First-principles data

r²SCAN gives Ti5Ga4 in P63/mcm (-2.4% biaxial strain in the (0001) plane, other dimensions held) an average nearest-neighbor distance of 2.599 angstrom, a shortest Ga nearest-neighbour distance of 2.569 angstrom and a longest Ga bond length in the first coordination shell of 2.778 angstrom.